low-density a-InGaZnO4 (ρ = 5.24 g/cm³), O atom (of those within 4 Å) whose 1s level changes most at an O vacancy (charge +2) | LAK on r²SCAN geometries (remark: such values missed their lab check; a learned potential made the glass; some sites aren't minima in HSE06; most sites include a lasting rearrangement of the glass) | size of the quadrupole coupling C_Q of ¹⁷O (mean over the 4 sites where it's bonded to 2 In and 1 Zn): 4.46 MHz
h-BN, point defect N_B, q = +1, S = 1/2, approximately D3h symmetry, experimental lattice | DD-PBE0 on HSE06 geometries | net spin on all the B atoms: 0.09 electrons | net spin on all the N atoms: 0.91 electrons